Calculated properties

| crystal | symmetry | system | method | remark | result |
|---|---|---|---|---|---|
| GeSSe | - | two-dimensional (2D) nanosheet | GGA-PBE | doubtful | ionization potential 5.9 eV |
| TiSi | Cmmm, #65 | +3% (001) biaxial strain | LDA | - | mean atomic volume 14 Å³/atom |